Computed values

DyCuPb (space group P63mc) | r2SCAN | phonon-limited resistivity at 300 K 27.0 μΩ cm
clinopyroxene NaCrGe2O6 | r²SCAN+U | rms displacement along one axis at 298 K (Na) 0.112 Å | rms displacement along one axis at 298 K (Cr) 0.061 Å | rms displacement along one axis at 298 K (Ge) 0.065 Å | rms displacement along one axis at 298 K (O) 0.087 Å
Mn2GaCr3S8 (space group R-3m), at 300 kelvin | r2SCAN | lattice thermal conductivity 11 W/(m K) | isotopically pure lattice thermal conductivity 11 W/(m K) | lattice thermal conductivity in 100 nm grains 5.0 W/(m K) | lattice thermal diffusivity 5.6 mm²/s | isochoric heat capacity 1.98 MJ/(m³ K) | heat capacity weighted anharmonic linewidth percent of frequency 0.94
Cu6GeMoS8 (space group P6_3mc) | r2SCAN | mean phonon frequency (Cu) 133 cm-1 | mean phonon frequency (Ge) 202 cm-1 | mean phonon frequency (Mo) 241 cm-1 | mean phonon frequency (S) 278 cm-1
palladium dioxide (space group R-3m), at 600 kelvin | r²SCAN+rVV10 | median speed (heat carriers along the worst direction) 1.2 km/s | median lifetime (heat carriers along the worst direction) 21 ps
indium monosulfide (space group P6_3/mmc), at 600 kelvin | r²SCAN+rVV10 | frequency below which heat is carried (50%) 47 cm-1 | frequency below which heat is carried (90%) 90 cm-1
B1 yttrium mononitride | r2SCAN | isochoric specific heat at 298 K 0.402 J/(g K)
selenium disulfide (space group C2) | r²SCAN with spin–orbit coupling | undoped Seebeck coefficient (900 K) 250 μV/K
Cu2ZnSiSe2S2 (space group Fmm2), at 300 kelvin | r2SCAN | frequency below which heat is carried in 100 nm grains (50%) 50 cm-1 | frequency below which heat is carried in 100 nm grains (90%) 94 cm-1
Dy3GaO6 (space group Cmc2_1), at 300 kelvin | r2SCAN | median free path (heat carriers) 71 nm | median speed (heat carriers) 2.7 km/s | median lifetime (heat carriers) 21 ps
LaAuSn (space group P6_3mc) | r2SCAN | rms displacement at 298 K (La, c) 0.089 Å | rms displacement at 298 K (La, perpendicular to c) 0.103 Å | rms displacement at 298 K (Au, c) 0.205 Å | rms displacement at 298 K (Au, perpendicular to c) 0.095 Å | rms displacement at 298 K (Sn, c) 0.115 Å | rms displacement at 298 K (Sn, perpendicular to c) 0.086 Å
Cs3Sr2USe6 (space group C2/m) | r²SCAN+rVV10 (remark: without LO-TO splitting) | top optical phonon 184 cm-1